First-principles data

Task: estimate the r2SCAN result for orthorhombic HfTi₂N₄ (hafnium titanium nitride) (Cmcm).
Answer: ΔEf -1.74 eV per atom